First-principles data

Calculations on C12H16Cl4CuN2 (#15) with r2SCAN+rVV10 shifted to the HSE06 gap yield a zero-frequency electronic refractive index of 1.71, a high-frequency dielectric constant ε_∞ of 2.92, a refractive index n (λ = 589 nm) of 1.74, a long-wavelength birefringence of 0.203, a Δn(589 nm) of 0.216 and an Abbe number V_d of 22. With r2SCAN shifted to the HSE06 gap+SOC, we obtain for K4Os2OCl10 (#139) a zero-frequency electronic refractive index of 2.25, a high-frequency dielectric constant ε_∞ of 5.07, a long-wavelength birefringence of 1.039, a Δn(589 nm) of 2.920, a photon energy hν at the 1 per micron onset of direct absorption of 1.46 eV and a calculated absorption onset energy minus bandgap of 0.03 eV. With r2SCAN shifted to the HSE06 gap, we obtain for SrMgF4 (#4) a zero-frequency electronic refractive index of 1.43, a high-frequency dielectric constant ε_∞ of 2.05, a refractive index n (λ = 589 nm) of 1.44, a long-wavelength birefringence of 0.014, a Δn(589 nm) of 0.014 and an Abbe number V_d of 120. With r2SCAN+U+rVV10 shifted to the HSE06 gap, we obtain for TlSrMnCl5 (#15) a zero-frequency electronic refractive index of 1.73, a high-frequency dielectric constant ε_∞ of 2.99, a refractive index n (λ = 589 nm) of 1.76, a long-wavelength birefringence of 0.043, a Δn(589 nm) of 0.048 and an Abbe number V_d of 34. With r2SCAN shifted to the HSE06 gap, we obtain for Sr3AcRhO6 (#167) a zero-frequency electronic refractive index of 2.06, a high-frequency dielectric constant ε_∞ of 4.24, a refractive index n (λ = 589 nm) of 2.11, a long-wavelength birefringence of 0.062, a Δn(589 nm) of 0.067 and an Abbe number V_d of 27. Calculations on SrO2 (#136) with r2SCAN shifted to the HSE06 gap yield a zero-frequency electronic refractive index of 1.70, a high-frequency dielectric constant ε_∞ of 2.89, a refractive index n (λ = 589 nm) of 1.72, a long-wavelength birefringence of 0.060, a Δn(589 nm) of 0.063 and an Abbe number V_d of 59. With r2SCAN+U shifted to the HSE06 gap, we obtain for CaLaMo2O8 (#82) a zero-frequency electronic refractive index of 2.20, a high-frequency dielectric constant ε_∞ of 4.85, a refractive index n (λ = 589 nm) of 2.10, a long-wavelength birefringence of 0.064, a Δn(589 nm) of 0.181 and a photon energy hν at the 1 per micron onset of direct absorption of 1.42 eV. Calculations on Nd3Si2O8Cl (Pnma) with r2SCAN shifted to the HSE06 gap yield a zero-frequency electronic refractive index of 1.81, a high-frequency dielectric constant ε_∞ of 3.27, a refractive index n (λ = 589 nm) of 1.83, a long-wavelength birefringence of 0.012, a Δn(589 nm) of 0.012 and an Abbe number V_d of 54. With r2SCAN shifted to the HSE06 gap, we obtain for Ba2GeO4 (P21/m) a zero-frequency electronic refractive index of 1.79, a high-frequency dielectric constant ε_∞ of 3.22, a refractive index n (λ = 589 nm) of 1.82, a long-wavelength birefringence of 0.043, a Δn(589 nm) of 0.045 and an Abbe number V_d of 45. Experimentally, Ba2GeO4 (orthorhombic, Pnma) has a refractive index of 1.87 (at 589 nm, greatest principal value). Calculations on CoCrS3 (#11) with r2SCAN shifted to the HSE06 gap yield a zero-frequency electronic refractive index of 3.64, a high-frequency dielectric constant ε_∞ of 13.2, a refractive index n (λ = 589 nm) of 4.61, a long-wavelength birefringence of 0.245, a Δn(589 nm) of 0.977 and a photon energy hν at the 1 per micron onset of direct absorption of 1.37 eV. Calculations on K2YPuTe4 (#10) with r2SCAN+rVV10 shifted to the HSE06 gap yield a zero-frequency electronic refractive index of 2.40, a high-frequency dielectric constant ε_∞ of 5.77, a refractive index n (λ = 589 nm) of 2.63, a long-wavelength birefringence of 0.194, a Δn(589 nm) of 0.328 and a photon energy hν at the 1 per micron onset of direct absorption of 2.46 eV. Calculations on VO(SO4)·5H2O (Pmn21) with r2SCAN+U+rVV10 shifted to the HSE06 gap yield a zero-frequency electronic refractive index of 1.57, a high-frequency dielectric constant ε_∞ of 2.45, a refractive index n (λ = 589 nm) of 1.58, a long-wavelength birefringence of 0.104, a Δn(589 nm) of 0.112 and an Abbe number V_d of 61. In the lab, VOSO4(H2O)5 (minasragrite, P21/c) shows a refractive index of 1.536 (at 589 nm, biaxial crystal). With r2SCAN shifted to the HSE06 gap, we obtain for Lu4Al2O9 (P21/c) a zero-frequency electronic refractive index of 1.84, a high-frequency dielectric constant ε_∞ of 3.38, a refractive index n (λ = 589 nm) of 1.86, a long-wavelength birefringence of 0.020, a Δn(589 nm) of 0.021 and an Abbe number V_d of 53. Calculations on Na2PtF6 (P42/mnm) with r2SCAN shifted to the HSE06 gap yield a zero-frequency electronic refractive index of 1.53, a high-frequency dielectric constant ε_∞ of 2.33, a refractive index n (λ = 589 nm) of 1.54, a long-wavelength birefringence of 0.035, a Δn(589 nm) of 0.038 and an Abbe number V_d of 49. When Na2PtF6 (P321) is measured, the refractive index is 1.448 (single crystal, least principal value). Calculations on Ga3AlN4 (Pm) with r2SCAN shifted to the HSE06 gap yield a zero-frequency electronic refractive index of 2.16, a high-frequency dielectric constant ε_∞ of 4.67, a refractive index n (λ = 589 nm) of 2.22, a long-wavelength birefringence of 0.028, a Δn(589 nm) of 0.031 and an Abbe number V_d of 29. Calculations on Cs2BeTiS4 (#70) with r2SCAN+rVV10 shifted to the HSE06 gap yield a zero-frequency electronic refractive index of 2.04, a high-frequency dielectric constant ε_∞ of 4.14, a refractive index n (λ = 589 nm) of 2.13, a long-wavelength birefringence of 0.173, a Δn(589 nm) of 0.223 and an Abbe number V_d of 15. With r2SCAN+rVV10 shifted to the HSE06 gap, we obtain for Tl3CeBi3S8 (R-3m) a zero-frequency electronic refractive index of 3.08, a high-frequency dielectric constant ε_∞ of 9.46, a refractive index n (λ = 589 nm) of 3.57, a long-wavelength birefringence of 0.052, a Δn(589 nm) of 0.080 and a photon energy hν at the 1 per micron onset of direct absorption of 1.61 eV. With r2SCAN+U shifted to the HSE06 gap, we obtain for InMoO4 (Cmmm) a zero-frequency electronic refractive index of 2.37, a high-frequency dielectric constant ε_∞ of 5.60, a refractive index n (λ = 589 nm) of 2.61, a long-wavelength birefringence of 0.390, a Δn(589 nm) of 0.584 and a photon energy hν at the 1 per micron onset of direct absorption of 2.13 eV. With r2SCAN shifted to the HSE06 gap, we obtain for ZnPuF6 (#225) a zero-frequency electronic refractive index of 1.46, a high-frequency dielectric constant ε_∞ of 2.13, a refractive index n (λ = 589 nm) of 1.47, an Abbe number V_d of 55, a photon energy hν at the 1 per micron onset of direct absorption of 4.64 eV and a calculated absorption onset energy minus bandgap of 0.69 eV. Calculations on RuSbP (#31) with r2SCAN shifted to the HSE06 gap yield a zero-frequency electronic refractive index of 4.33, a high-frequency dielectric constant ε_∞ of 18.7, a refractive index n (λ = 589 nm) of 4.68, a long-wavelength birefringence of 0.375, a Δn(589 nm) of 0.375 and a photon energy hν at the 1 per micron onset of direct absorption of 1.31 eV. Calculations on CaFe2AmO6 (P21) with r2SCAN+U shifted to the HSE06 gap yield a zero-frequency electronic refractive index of 2.35, a high-frequency dielectric constant ε_∞ of 5.51, a refractive index n (λ = 589 nm) of 2.61, a long-wavelength birefringence of 0.109, a Δn(589 nm) of 0.152 and a photon energy hν at the 1 per micron onset of direct absorption of 2.25 eV. Calculations on Cs3MgH5 (#140) with r2SCAN shifted to the HSE06 gap yield a zero-frequency electronic refractive index of 1.69, a high-frequency dielectric constant ε_∞ of 2.85, a refractive index n (λ = 589 nm) of 1.73, a long-wavelength birefringence of 0.008, a Δn(589 nm) of 0.010 and an Abbe number V_d of 21. With r2SCAN+rVV10 shifted to the HSE06 gap, we obtain for ordered Mg0.5Cd0.5Te (#31) a zero-frequency electronic refractive index of 2.45, a high-frequency dielectric constant ε_∞ of 6.01, a refractive index n (λ = 589 nm) of 2.68, a long-wavelength birefringence of 0.011, a Δn(589 nm) of 0.020 and a photon energy hν at the 1 per micron onset of direct absorption of 2.44 eV. With r2SCAN+rVV10 shifted to the HSE06 gap, we obtain for KYGe2Cl8 (#2) a zero-frequency electronic refractive index of 1.85, a high-frequency dielectric constant ε_∞ of 3.44, a refractive index n (λ = 589 nm) of 1.91, a long-wavelength birefringence of 0.095, a Δn(589 nm) of 0.117 and an Abbe number V_d of 23. Calculations on LiTlZnBr4 (#11) with r2SCAN+rVV10 shifted to the HSE06 gap yield a zero-frequency electronic refractive index of 1.94, a high-frequency dielectric constant ε_∞ of 3.78, a refractive index n (λ = 589 nm) of 2.00, a long-wavelength birefringence of 0.074, a Δn(589 nm) of 0.085 and an Abbe number V_d of 25. With r2SCAN shifted to the HSE06 gap, we obtain for Na2YbMoO4(PO4) (Ibca) a zero-frequency electronic refractive index of 1.64, a high-frequency dielectric constant ε_∞ of 2.69, a refractive index n (λ = 589 nm) of 1.65, a long-wavelength birefringence of 0.041, a Δn(589 nm) of 0.044 and an Abbe number V_d of 68. With r2SCAN+rVV10 shifted to the HSE06 gap, we obtain for C8H18Si2 (#14) a zero-frequency electronic refractive index of 1.59, a high-frequency dielectric constant ε_∞ of 2.54, a refractive index n (λ = 589 nm) of 1.61, a long-wavelength birefringence of 0.104, a Δn(589 nm) of 0.118 and an Abbe number V_d of 41. Calculations on CsPb(BF4)3 (#8) with r2SCAN shifted to the HSE06 gap+SOC yield a zero-frequency electronic refractive index of 1.42, a high-frequency dielectric constant ε_∞ of 2.03, a refractive index n (λ = 589 nm) of 1.43, a long-wavelength birefringence of 0.007, a Δn(589 nm) of 0.007 and an Abbe number V_d of 69. Calculations on LaAgW2O8 (#2) with r2SCAN shifted to the HSE06 gap yield a zero-frequency electronic refractive index of 2.15, a high-frequency dielectric constant ε_∞ of 4.63, a refractive index n (λ = 589 nm) of 2.22, a long-wavelength birefringence of 0.216, a Δn(589 nm) of 0.253 and an Abbe number V_d of 21. With r2SCAN shifted to the HSE06 gap, we obtain for BiCuSCl2 (Cmcm) a zero-frequency electronic refractive index of 2.64, a high-frequency dielectric constant ε_∞ of 6.99, a refractive index n (λ = 589 nm) of 2.98, a long-wavelength birefringence of 0.168, a Δn(589 nm) of 0.347 and a photon energy hν at the 1 per micron onset of direct absorption of 2.10 eV. Calculations on RbMnPaN3 (#11) with r2SCAN shifted to the HSE06 gap yield a zero-frequency electronic refractive index of 2.39, a high-frequency dielectric constant ε_∞ of 5.71, a refractive index n (λ = 589 nm) of 2.65, a long-wavelength birefringence of 0.652, a Δn(589 nm) of 0.980 and a photon energy hν at the 1 per micron onset of direct absorption of 2.49 eV. With r2SCAN+rVV10 shifted to the HSE06 gap, we obtain for Ca3PbPo4 (#47) a zero-frequency electronic refractive index of 3.13, a high-frequency dielectric constant ε_∞ of 9.82, a refractive index n (λ = 589 nm) of 3.87, a long-wavelength birefringence of 0.369, a Δn(589 nm) of 1.098 and a photon energy hν at the 1 per micron onset of direct absorption of 1.68 eV.